product complex for the gas-phase ligand-exchange reaction WO2(C2H5)Cl + Zn(C2H5)2 → WO2(C2H5)2 + Zn(C2H5)Cl, singlet by ωB97X-D3(BJ) → S_rel (298 K, 1 bar, separated reactants as zero) -193.8 J/(mol K), d(O–Zn) of the additional bond between the reactants 1.97 angstrom, Mayer bond index of the additional O–Zn bond joining the two reactants 0.49, net charge of the first reactant fragment from Hirshfeld population analysis -0.24 e
reactant adduct in the vapor-phase protolysis step InCl3 + HBr → InBrCl2 + HCl, singlet by ωB97X-D3(BJ) → S_rel (298 K, 1 bar, separated reactants as zero) -112.2 J/(mol K), net charge of the first reactant fragment from Hirshfeld population analysis -0.24 e
the reactant complex of the gas-phase protolysis Ga(C2H5)(CH3O)2 + CH3OH → Ga(CH3O)3 + C2H6, singlet by ωB97X-D3(BJ) → S_rel (298 K, 1 bar, separated reactants as zero) -161.8 J/(mol K), net charge of the first reactant fragment from Hirshfeld population analysis -0.20 e